Simulation summary

Crystal & Space group & Method & Volume [Å³ per atom] \\
\hline
MoRu6 & C2/m & PBEsol & 14 \\
Zr5Se4 & I4/m & HISS & 22 \\